DFT results

Compound; Space group; Functional; Volume [Å³ per atom]
tetragonal Au₂NiSn; P4/mmm; TM; 16.9